DFT results

crystal, symmetry, method, mean interband ε″ (800–2500 nm)
tetragonal Al2Nb2Hf, "P4/mbm, No. 127", r2SCAN, 20
rhombohedral Sb16S3, "R-3m, No. 166", r2SCAN+rVV10, 38
Ti6GaC4, Cmcm, r2SCAN, 24
orthorhombic Rh2Sr2Ge, "Fdd2, No. 43", r2SCAN, 26
orthorhombic Zn3AuNi2Zr2Hf, "Amm2, No. 38", r2SCAN, 30
tetragonal ZrTe, "P4/nmm, No. 129", r2SCAN+rVV10, 25
monoclinic Ru2GeP, "P21/c, No. 14", r2SCAN, 23
monoclinic GaZnHf, "C2/m, No. 12", r2SCAN, 26